Calculated properties

crystal	space group	theory	result
V4OF11	P1	r²SCAN+U	nearest neighbours (V–O) 1.65 Å; nearest neighbours (V–F) 1.90 Å
InNb$_{3}$(PO$_{4}$)$_{6}$	R3	r2SCAN	nearest neighbours (P–O) 1.49 Å; nearest neighbours (Nb–O) 1.94 Å; nearest neighbours (In–O) 2.11 Å
Sc$_{3}$CoC$_{4}$	Immm	r2SCAN	nearest neighbours (C–C) 1.45 Å; nearest neighbours (Co–C) 2.06 Å; nearest neighbours (Sc–C) 2.36 Å
W$_{2}$MoS$_{6}$	P-6m2	r²SCAN+rVV10	nearest neighbours (Mo–S) 2.40 Å; nearest neighbours (W–S) 2.41 Å
BaRuO$_{3}$	P3m1	r2SCAN	nearest neighbours (Ru–O) 1.99 Å; nearest neighbours (Ba–O) 2.82 Å
WO$_{3}$	Im-3	r2SCAN	nearest neighbours (W–O) 1.90 Å
SrSnTe$_{2}$	P4/mmm	r²SCAN+rVV10	nearest neighbours (Sn–Te) 3.26 Å; nearest neighbours (Sr–Te) 3.26 Å
Ca2TiTaO6	P21/m	r²SCAN+U	nearest neighbours (Ta–O) 1.97 Å; nearest neighbours (Ti–O) 1.99 Å; nearest neighbours (Ca–O) 2.34 Å